formula & functional & remark & result \\
\hline
AlGaN$_2$ (0001) covered by AgZn & r2SCAN with HSE06 band edges & this method failed its lab check & electron barrier 1.61 eV; hole barrier 2.58 eV \\
GaN (000-1) covered by ErGa$_2$ & r2SCAN with HSE06 band edges & this method failed its lab check; 4f levels left out & electron barrier 1.20 eV; hole barrier 1.95 eV \\
NiGe (011) [Pnma] on a MgGeN$_2$ (100) [Pna2$_1$] substrate & r2SCAN+rVV10 with HSE06 band edges & this method failed a lab check: a barrier's change between two metals on one substrate & electron barrier 1.67 eV; hole barrier 2.49 eV \\
Ni3Sn4 on Ge(001) & r2SCAN with HSE06 band edges & this method failed its lab check & electron barrier 0.68 eV; hole barrier -0.03 eV \\
Pd (110) contact to ML GeSe & r2SCAN+rVV10 with HSE06 band edges & the sheet didn't stay whole; this method failed a lab check: a barrier's change between two contacts, against spectra & electron barrier 1.355 eV; hole barrier 0.515 eV \\
c-BN (110) covered by RhSn$_2$ & r2SCAN with HSE06 band edges & this method failed its lab check & electron barrier 2.34 eV; hole barrier 3.44 eV \\
Hf5Sn3 on Ge(110) & r2SCAN with HSE06 band edges & this method failed its lab check & electron barrier 0.48 eV; hole barrier 0.17 eV \\
amorphous Ga$_{0.7}$Al$_{0.3}$O$_{0.91}$N$_{0.39}$/GaN gate stack & r2SCAN with hybrid band edges & a learned potential made the glass; this method failed a lab check: barrier for electrons & electron barrier 0.719 eV \\
Os on GaP(001) & r2SCAN with HSE06 band edges & this method failed a lab check: a barrier's change between two contacts on one III–V crystal; this method failed a lab check: a barrier's change between two nitrides or other such compounds on Si or Ge & electron barrier 0.99 eV; hole barrier 1.24 eV \\
HfSi$_2$ (010) [Cmcm] on a BaSe (100) [Fm-3m] substrate & r2SCAN+rVV10 with HSE06 band edges & this method failed a lab check: a barrier's change between two metals on one substrate & electron barrier 0.26 eV; hole barrier 2.41 eV \\
ScGe$_2$ (010) [Cmcm] on a SrBi$_2$Ta$_2$O$_9$ (100) [Cmc2$_1$] substrate & r2SCAN+rVV10 with HSE06 band edges & this method failed a lab check: a barrier's change between two metals on one substrate & electron barrier 0.87 eV; hole barrier 2.86 eV \\
CdSe (000-1) covered by Zr$_3$Si$_2$ & r2SCAN with HSE06 band edges & this method failed its lab check & electron barrier 0.13 eV; hole barrier 1.28 eV \\
WSi$_2$ (110) [I4/mmm] on a ZnTiO$_3$ (0001) [R-3] substrate & r2SCAN+rVV10 with HSE06 band edges & this method failed a lab check: a barrier's change between two metals on one substrate & electron barrier 1.49 eV; hole barrier 3.27 eV \\
VNi$_3$ (101) [I4/mmm] on a La$_2$Hf$_2$O$_7$ (110) [Fd-3m] substrate & r2SCAN+rVV10 with HSE06 band edges & this method failed a lab check: a barrier's change between two metals on one substrate & electron barrier 1.54 eV; hole barrier 4.36 eV \\
VN (100) [Fm-3m] on a CuPN$_2$ (101) [I-42d] substrate & r2SCAN+rVV10 with HSE06 band edges & this method failed a lab check: a barrier's change between two metals on one substrate & electron barrier 2.12 eV; hole barrier 1.17 eV \\
Zr$_5$Te$_6$ (11-20) [P-3m1] on a ZrS$_3$ (001) [P2$_1$/m] substrate & r2SCAN+rVV10 with HSE06 band edges & this method failed a lab check: a barrier's change between two metals on one substrate & electron barrier 0.17 eV; hole barrier 1.79 eV \\